## ilmenite-type MgSnO3 (R-3), (11-20) surface, 5.3 Å film
HSE06 hybrid DFT results
calculated band gap: 3.49 eV
experiment: MgSnO3 (phase not stated): optical gap = 3.38 eV (film, direct allowed, spray-deposited from 1:1 Mg:Sn solution, annealed at 500 C, Tauc plot)

## TaGa2Ag (Fmmm)
DFT-LDA results
calculated band gap: 0.00 eV

## VTi3O8 (Cm)
B3LYP results
calculated band gap: 2.95 eV

## LaSiGeNbO8 (I-4m2)
DFT (PBEsol) results
calculated band gap: 2.45 eV

## GaCuSTe (Pm), 2D slab, 2 layers
PBE+D3(BJ) results
calculated band gap: 0.00 eV

## 3R-MoS2, 2D slab, 3 layers
revPBE results
calculated band gap: 1.01 eV

## Y2PBr2Cl (P4/mmm)
DFT (PBE) results
calculated band gap: 0.00 eV

## AlBN2 (P3m1), (11-20) surface, 8.6 Å film
PBEsol+D3(BJ) results
calculated band gap: 2.72 eV